DFT results

## Ta₆NbVP₈ (space group #25), (001) facet
GGA-PBEsol results
surface energy per unit area: 2.46 J/m2

## β-In2Se3 (space group R-3m)
the study of doping limits (r2SCAN+rVV10, against HSE06's band edges) results
n-type Fermi-level limit below EC: -0.88 eV

## copper magnesium tin selenide (Cu₂MgSnSe₄) (space group #82), (112) facet
r²SCAN results
remark: may be polar
surface energy per unit area: 0.48 J/m2

## PbCdBr₄ (space group #13), (102̄) facet
r2SCAN+rVV10 results
surface energy per unit area: 0.32 J/m2

## Pb₂PdMoO₆ (space group #11)
r2SCAN+rVV10 results
calculated E_gap: 1.36 eV

## CaSiP₂ (space group #122)
HSEsol results
calculated smallest direct band-gap energy Eg,dir: 2.12 eV
ρ_calc: 2.56 g/cm³
energy above the convex hull of competing phases: 38 meV per atom

## Ti₇Sn₁₆SeO₄₈ (space group #65)
HSE results
calculated E_gap: 2.69 eV

## PbBiVO₅ (space group #12)
r²SCAN results
mean atomic volume: 15.2 Å^3/atom

## ThCu4Cd (space group F-43m)
r²SCAN results
rigidity modulus: 47 GPa
modulus of elasticity: 124 GPa

## Na₂RhN (space group #71)
r²SCAN results
mean atomic volume: 17.6 Å^3/atom

## calcium thorium phosphate (CaTh(PO₄)₂) (space group #4)
r²SCAN results
bulk modulus B: 107 GPa

## Ba₃Lu₂O₅I₂ (space group #139)
DD-r2SCANH with spin-orbit coupling results
Eg^dir − Eg (DD-r2SCANH): 0.01 eV